DFT results

crystal  space group  case  method  remark  result
tantalum arsenide  I4_1md  freestanding 0.59 nm (001) film, 4 atomic layers thick, inequivalent surfaces, Ta-terminated top covered by an ordered oxygen overlayer at 8.4 atoms nm⁻², T = 300 K, current ∥ the less conductive in-plane ⟨100⟩ axis  PBEsol + non-self-consistent spin-orbit coupling on rescaled r²SCAN geometries  not checked against measurements  ballistic conductance per width (Fermi level shifted by -0.2 eV) 3.37 G₀/nm; ballistic conductance per width (Fermi level shifted by -0.1 eV) 3.11 G₀/nm; ballistic conductance per width (Fermi level shifted by +0.1 eV) 3.04 G₀/nm; ballistic conductance per width (Fermi level shifted by +0.2 eV) 3.16 G₀/nm
AuAl2  Fm-3m  free-standing 1.7 nm thick (110) film, 8 atomic layers, 300 K, current along [1-10]  PBEsol on rescaled r²SCAN geometries  not checked against measurements  ballistic conductance per width 15.2 G₀/nm; ballistic conductance per cross-sectional area 0.692 ×10¹⁵ S/m²; ratio to the bulk's ballistic conductance per area 0.965; ratio to the bulk's conductivity (at the same constant relaxation time) 0.805
NiAl  Pm-3m  free-standing 5.06 nm thick (110) film, 25 atomic layers, 300 K, current along [001]  RPBE on rescaled r²SCAN geometries  not checked against measurements  ballistic conductance per width 58.6 G₀/nm; ballistic conductance per cross-sectional area 0.881 ×10¹⁵ S/m²; ratio to the bulk's ballistic conductance per area 0.912; ratio to the bulk's conductivity (at the same constant relaxation time) 0.807
NbAs  I41md  free-standing 0.68 nm thick (112) film, 6 atomic layers, unlike faces with the top one Nb-terminated, with 3.2 F atoms/nm² adsorbed in an ordered layer on the top face, 300 K, current along [1-10]  r2SCAN meta-GGA  not checked against measurements; magnetic here, unlike the bulk, perhaps spuriously; functionals differ widely on its moments; very sensitive to the Fermi level  ballistic conductance per width (Fermi level shifted by -0.2 eV) 1.03 G₀/nm; ballistic conductance per width (Fermi level shifted by -0.1 eV) 0.558 G₀/nm; ballistic conductance per width (Fermi level shifted by +0.1 eV) 1.79 G₀/nm; ballistic conductance per width (Fermi level shifted by +0.2 eV) 2.25 G₀/nm
gold  Fm-3m  freestanding 0.71 nm (111) film, 3 atomic planes, ordered array of 6.8 H adatoms per nm² on the upper surface, at 300 K, current flow in the [10-1] direction  r2SCAN meta-GGA  not checked against measurements; the adsorbed layer is unstable against desorbing as molecules  ballistic conductance per width 6.22 G₀/nm; ballistic conductance per cross-sectional area 0.675 ×10¹⁵ S/m²; ratio to the bulk's ballistic conductance per area 0.748; ratio to the bulk's conductivity (at the same constant relaxation time) 0.574; ratio to the clean film's ballistic conductance (along the same crystal direction) 0.698
copper dialuminide  I4/mcm  freestanding 0.75 nm (101) film, 12 atomic planes, both sides ending in Al 0.34 Å above the adjacent Cu plane as cut, ordered O overlayer adsorbed on the upper side at 4.3 atoms nm⁻², current in the [1-1-1] direction at 300 K  RPBE on rescaled r²SCAN geometries  not checked against measurements  ballistic conductance per width 4.61 G₀/nm; ballistic conductance per cross-sectional area 0.467 ×10¹⁵ S/m²; ratio to the bulk's ballistic conductance per area 0.481; ratio to the bulk's conductivity (at the same constant relaxation time) 0.314; ratio to the clean film's ballistic conductance (along the same crystal direction) 0.735
RuSi  Pm-3m  free-standing 2.27 nm thick (110) film, 11 atomic layers, 300 K, current along [1-10]  r2SCAN meta-GGA  not checked against measurements  ballistic conductance per width (Fermi level shifted by -0.2 eV) 14.1 G₀/nm; ballistic conductance per width (Fermi level shifted by -0.1 eV) 13.7 G₀/nm; ballistic conductance per width (Fermi level shifted by +0.1 eV) 12.2 G₀/nm; ballistic conductance per width (Fermi level shifted by +0.2 eV) 11.4 G₀/nm
palladium monosilicide  Pnma  freestanding 0.17 nm (010) film, 1-atomic-layer slab, [100] transport direction, 300 K  PBEsol on rescaled r²SCAN geometries  not checked against measurements; as cut, the layer is separate chains rather than a bonded sheet; partly reconstructed from the ideal cut  ballistic conductance per width (Fermi level shifted by -0.2 eV) 2.85 G₀/nm; ballistic conductance per width (Fermi level shifted by -0.1 eV) 2.62 G₀/nm; ballistic conductance per width (Fermi level shifted by +0.1 eV) 1.68 G₀/nm; ballistic conductance per width (Fermi level shifted by +0.2 eV) 1.33 G₀/nm
osmium  P6_3/mmc  freestanding 0.65 nm (0001) film, 3 atomic planes, ordered array of 7.7 F adatoms per nm² on the upper surface, at 300 K, current flow in the [11-20] direction  r2SCAN meta-GGA  not checked against measurements  ballistic conductance per width (Fermi level shifted by -0.2 eV) 8.29 G₀/nm; ballistic conductance per width (Fermi level shifted by -0.1 eV) 8.03 G₀/nm; ballistic conductance per width (Fermi level shifted by +0.1 eV) 9.02 G₀/nm; ballistic conductance per width (Fermi level shifted by +0.2 eV) 9.31 G₀/nm
CoSi  P213  free-standing 1.75 nm thick (100) film, 32 atomic layers, both faces Co/Si-terminated and cut 0.87 Å above the next Co/Si layer, with 5.2 H atoms/nm² adsorbed in an ordered layer on the top face, 300 K, current along the less conductive in-plane <100> axis  r2SCAN meta-GGA  not checked against measurements; magnetic here, unlike the bulk, perhaps spuriously; functionals differ widely on its moments  ballistic conductance per width (Fermi level shifted by -0.2 eV) 4.04 G₀/nm; ballistic conductance per width (Fermi level shifted by -0.1 eV) 3.27 G₀/nm; ballistic conductance per width (Fermi level shifted by +0.1 eV) 3.22 G₀/nm; ballistic conductance per width (Fermi level shifted by +0.2 eV) 3.83 G₀/nm
zirconium disilicide  Cmcm  freestanding 1.91 nm (110) film, 32 atomic planes, both surfaces truncated at the Si plane 0.37 Å above the next Si plane, current in the [001] direction at 300 K  PBEsol on rescaled r²SCAN geometries  not checked against measurements  ballistic conductance per width (Fermi level shifted by -0.2 eV) 5.25 G₀/nm; ballistic conductance per width (Fermi level shifted by -0.1 eV) 5.50 G₀/nm; ballistic conductance per width (Fermi level shifted by +0.1 eV) 5.75 G₀/nm; ballistic conductance per width (Fermi level shifted by +0.2 eV) 6.07 G₀/nm
TaSi2  P6222  free-standing 1.13 nm thick (10-11) film, 29 atomic layers, both faces Si-terminated and cut 0.67 Å above the next Si layer, 300 K, current along [11-2-3]  r2SCAN meta-GGA  not checked against measurements  ballistic conductance per width 4.03 G₀/nm; ballistic conductance per cross-sectional area 0.276 ×10¹⁵ S/m²; ratio to the bulk's ballistic conductance per area 0.738; ratio to the bulk's conductivity (at the same constant relaxation time) 0.346
trimolybdenum silicide  Pm-3n  freestanding 0.92 nm (100) film, 7 atomic layers thick, Mo/Si-terminated on both sides, at 300 K, current parallel to the better-conducting in-plane <100> axis  RPBE on rescaled r²SCAN geometries  not checked against measurements  ballistic conductance per width 8.45 G₀/nm; ballistic conductance per cross-sectional area 0.709 ×10¹⁵ S/m²; ratio to the bulk's ballistic conductance per area 0.882; ratio to the bulk's conductivity (at the same constant relaxation time) 0.579
OsSi  Pm-3m  free-standing 3.09 nm thick (100) film, 21 atomic layers, both faces Si-terminated, 300 K, current along [010]  PBEsol on rescaled r²SCAN geometries  not checked against measurements; functionals differ widely on its moments  ballistic conductance per width (Fermi level shifted by -0.2 eV) 22.3 G₀/nm; ballistic conductance per width (Fermi level shifted by -0.1 eV) 22.3 G₀/nm; ballistic conductance per width (Fermi level shifted by +0.1 eV) 19.3 G₀/nm; ballistic conductance per width (Fermi level shifted by +0.2 eV) 18.5 G₀/nm
ditungsten nitride  I4_1/amd  freestanding 1.18 nm (001) film, 18-layer slab, W termination on both surfaces, cleavage plane 0.14 Å above the next N plane, 300 K, transport along the lower-conductance in-plane ⟨100⟩ direction  RPBE on rescaled r²SCAN geometries  not checked against measurements  ballistic conductance per width 8.67 G₀/nm; ballistic conductance per cross-sectional area 0.565 ×10¹⁵ S/m²; ratio to the bulk's ballistic conductance per area 0.640; ratio to the bulk's conductivity (at the same constant relaxation time) 0.449
niobium disilicide  P6_222  freestanding 1.76 nm (0001) film, 8-atomic-layer film with current flowing along [11-20] at 300 K  PBEsol on rescaled r²SCAN geometries  not checked against measurements  ballistic conductance per width 9.66 G₀/nm; ballistic conductance per cross-sectional area 0.428 ×10¹⁵ S/m²; ratio to the bulk's ballistic conductance per area 1.19; ratio to the bulk's conductivity (at the same constant relaxation time) 0.861
Ni2Al3  P-3m1  free-standing 0.42 nm thick (10-10) film, 4 atomic layers, both faces Al-terminated, 300 K, current along [1-210]  r2SCAN meta-GGA  not checked against measurements; very sensitive to the Fermi level  ballistic conductance per width 2.14 G₀/nm; ballistic conductance per cross-sectional area 0.399 ×10¹⁵ S/m²; ratio to the bulk's ballistic conductance per area 0.702; ratio to the bulk's conductivity (at the same constant relaxation time) 0.482
dinickel silicide  Pnma  freestanding 1.23 nm (100) film, 30 atomic planes, both surfaces truncated at the Ni plane 0.63 Å above the next Ni plane, current in the [001] direction at 300 K  RPBE on rescaled r²SCAN geometries  not checked against measurements  ballistic conductance per width (Fermi level shifted by -0.2 eV) 5.60 G₀/nm; ballistic conductance per width (Fermi level shifted by -0.1 eV) 5.82 G₀/nm; ballistic conductance per width (Fermi level shifted by +0.1 eV) 4.49 G₀/nm; ballistic conductance per width (Fermi level shifted by +0.2 eV) 5.45 G₀/nm
iridium monosilicide  Pnma  freestanding 0.83 nm (101) film, 12-atomic-layer slab, both surfaces Ir-terminated, unrelaxed spacing of 0.21 Å to the subsurface Si layer, T = 300 K, transport along [10-1]  RPBE on rescaled r²SCAN geometries  not checked against measurements; functionals differ widely on its moments  ballistic conductance per width 3.79 G₀/nm; ballistic conductance per cross-sectional area 0.350 ×10¹⁵ S/m²; ratio to the bulk's ballistic conductance per area 1.31; ratio to the bulk's conductivity (at the same constant relaxation time) 1.58
tungsten carbide  P-6m2  freestanding 0.71 nm (0001) film, 5 atomic planes, W termination on each side, ordered O adsorption on the top surface at 6.8 atoms nm⁻², [1-100] transport at 300 K  PBEsol on rescaled r²SCAN geometries  not checked against measurements  ballistic conductance per width (Fermi level shifted by -0.2 eV) 5.09 G₀/nm; ballistic conductance per width (Fermi level shifted by -0.1 eV) 4.79 G₀/nm; ballistic conductance per width (Fermi level shifted by +0.1 eV) 4.57 G₀/nm; ballistic conductance per width (Fermi level shifted by +0.2 eV) 4.46 G₀/nm
platinum  Fm-3m  freestanding 1.13 nm (111) film, 5 atomic planes, ordered array of 7.5 O adatoms per nm² on the upper surface, at 300 K, current flow in the [1-21] direction  RPBE on rescaled PBEsol geometries  not checked against measurements  ballistic conductance per width 17.0 G₀/nm; ballistic conductance per cross-sectional area 1.14 ×10¹⁵ S/m²; ratio to the bulk's ballistic conductance per area 0.559; ratio to the bulk's conductivity (at the same constant relaxation time) 0.352; ratio to the clean film's ballistic conductance (along the same crystal direction) 0.649
OsAl  Pm-3m  freestanding 1.06 nm (110) film, 5-atomic-layer film with current flowing along [1-10] at 300 K  PBEsol + non-self-consistent spin-orbit coupling on rescaled r²SCAN geometries  not checked against measurements  ballistic conductance per width (Fermi level shifted by -0.2 eV) 10.8 G₀/nm; ballistic conductance per width (Fermi level shifted by -0.1 eV) 11.3 G₀/nm; ballistic conductance per width (Fermi level shifted by +0.1 eV) 10.5 G₀/nm; ballistic conductance per width (Fermi level shifted by +0.2 eV) 9.96 G₀/nm
Os2Al3  I4/mmm  freestanding 0.44 nm (110) film, 2-atomic-layer film with current flowing along [1-1-1] at 300 K  PBEsol + non-self-consistent spin-orbit coupling on rescaled r²SCAN geometries  not checked against measurements  ballistic conductance per width (Fermi level shifted by -0.2 eV) 2.76 G₀/nm; ballistic conductance per width (Fermi level shifted by -0.1 eV) 2.89 G₀/nm; ballistic conductance per width (Fermi level shifted by +0.1 eV) 1.69 G₀/nm; ballistic conductance per width (Fermi level shifted by +0.2 eV) 1.31 G₀/nm
TaC  Fm-3m  free-standing 2.9 nm thick (100) film, 13 atomic layers, 300 K, current along [001]  PBEsol + non-self-consistent spin-orbit coupling on rescaled r²SCAN geometries  not checked against measurements  ballistic conductance per width 33.5 G₀/nm; ballistic conductance per cross-sectional area 0.900 ×10¹⁵ S/m²; ratio to the bulk's ballistic conductance per area 0.950; ratio to the bulk's conductivity (at the same constant relaxation time) 0.848